We ran PBEsol (partly with r2SCAN force constants) + T-matrix and Boltzmann transport on aluminum-site phosphorus in AlN (uncharged defects, concentration 1×10^20 cm^-3) (remark: the same calculation in r2SCAN missed its lab check) and found that its in-plane (⊥ c) lattice thermal conductivity at 300 K is 129 W/m-K and its lattice thermal conductivity along the c axis at 300 K is 113 W/m-K.
We ran HSE06 (partly with r2SCAN force constants) + T-matrix and Boltzmann transport on a Mn-on-C substitution in 4H-SiC (polytype 4H, Mn relaxed away from the quasi-cubic C position, resembling a vacancy–interstitial pair, defect charge +2, 3 unpaired electrons, phonon scattering by carriers excluded, mean over directions) (remark: the same calculation in r2SCAN missed its lab check on dopants that give free carriers; the defect's scattering is probably a little low; leaves out scattering by the defect's spin or reorientation; rough, as it's largely extrapolated to long waves; from a small supercell, whose images affect the defect strongly) and found that its κ<sub>lat</sub>(300 K) at a defect concentration of 1×10²¹ cm⁻³ is 59.0 W/m-K.
We ran PBEsol (partly with r2SCAN force constants) + T-matrix and Boltzmann transport on gallium-site antimony in rhombohedral GaInZnO<sub>4</sub> (R3m, No. 160) (ordered model, q = +2, n<sub>def</sub> = 1×10²⁰ cm⁻³, without phonon-carrier scattering) (remark: the same calculation in r2SCAN missed its lab check on dopants that give free carriers; the defect's scattering is probably a little low; the real, disordered material conducts heat much less well) and found that its in-plane (⊥ c) lattice thermal conductivity at 300 K is 22.1 W/m-K and its lattice thermal conductivity along the c axis at 300 K is 17.3 W/m-K.
When chromium on a lattice site in cubic diamond (C) (neutral defect with 2 unpaired electrons, concentration 1 × 10²⁰ cm⁻³) is calculated with PBEsol (partly with r2SCAN force constants) + T-matrix and Boltzmann transport (remark: the same calculation in r2SCAN missed its lab check; leaves out scattering by the defect's spin or reorientation; from a small supercell, whose images affect the defect strongly), the lattice thermal conductivity at 300 K with a boundary scattering length of 20 nm is 63.2 W/m-K, the lattice thermal conductivity at 300 K with a boundary scattering length of 100 nm is 166 W/m-K and the lattice thermal conductivity at 300 K with a boundary scattering length of 1000 nm is 311 W/m-K.
We ran PBEsol (partly with r2SCAN force constants) + T-matrix and Boltzmann transport on the lithium interstitial in Si (q = +1, without phonon-carrier scattering) (remark: the same calculation in r2SCAN missed its lab check on dopants that give free carriers) and found that its lattice contribution to the thermal conductivity at 300 K with 1 × 10¹⁷ defects per cm³ is 131 W/m-K, its lattice thermal conductivity κ<sub>L</sub> (300 K, 1e18 defects/cm³) is 131 W/m-K, its lattice heat conductivity for 1 × 10¹⁹ defects per cubic centimeter at 300 K is 129 W/m-K, its k<sub>ph</sub> (300 K, defect conc. 1e20 cm⁻³) is 112 W/m-K and its κ<sub>lat</sub>(300 K) at a defect concentration of 1×10²¹ cm⁻³ is 73.7 W/m-K.
When gallium-site cobalt in GaAs (1 × 10^20 defects per cm^3, each with charge -1 and 3 unpaired electrons, no phonon scattering by free carriers) is calculated with HSE06 (partly with r2SCAN force constants) + T-matrix and Boltzmann transport (remark: the same calculation in r2SCAN missed its lab check on dopants that give free carriers; leaves out scattering by the defect's spin or reorientation; the change in the bonds probably reaches beyond the atoms calculated), the lattice thermal conductivity at 300 K with defect scattering from the mass difference only is 45.6 W/m-K.
We ran PBEsol (partly with r2SCAN force constants) + T-matrix and Boltzmann transport on Mo on Ga's site in wurtzite GaN (P63mc) (charge +1, 2 unpaired electrons, no free-carrier scattering, 1e20 defects/cm³) (remark: the same calculation in r2SCAN missed its lab check on dopants that give free carriers; the defect's scattering is probably a little low; leaves out scattering by the defect's spin or reorientation; from a small supercell, whose images affect the defect strongly) and found that its in-plane (⊥ c) lattice thermal conductivity at 300 K is 135 W/m-K and its lattice thermal conductivity along the c axis at 300 K is 120 W/m-K.
When cadmium-site zinc in CdTe (neutral charge state) is calculated with r2SCAN + T-matrix and Boltzmann transport (remark: this method missed its lab check; a lower structure may have been missed; this charge state may not be the stable one), the lattice contribution to the thermal conductivity at 300 K with 1 × 10¹⁷ defects per cm³ is 6.11 W/m-K, the lattice thermal conductivity κ<sub>L</sub> (300 K, 1e18 defects/cm³) is 6.11 W/m-K, the lattice heat conductivity for 1 × 10¹⁹ defects per cubic centimeter at 300 K is 6.05 W/m-K, the k<sub>ph</sub> (300 K, defect conc. 1e20 cm⁻³) is 5.58 W/m-K and the κ<sub>lat</sub>(300 K) at a defect concentration of 1×10²¹ cm⁻³ is 3.89 W/m-K.